DFT results

At the DFT-HSE06 level, V_C-Cl_C in 4H-SiC (4H polytype, charge +2, spin 1/2, on the quasi-cubic site of C and the quasi-cubic site of C, about C1 symmetry, nucleus: C with 4 Si at 1.87 to 1.89 Å, 1.87 Å from the atom with the most spin, mean of 2 alike) shows an isotropic ¹³C hyperfine coupling constant of 27.1 MHz, a dipolar ¹³C hyperfine coupling constant T (A∥ = a_iso + 2T) of 5.18 MHz, a Voronoi atomic spin population ρ of 0.054 electrons, a PAW-sphere s spin population of the atom of 0.004 electrons and an integrated p spin density inside the atomic PAW sphere of 0.026 electrons.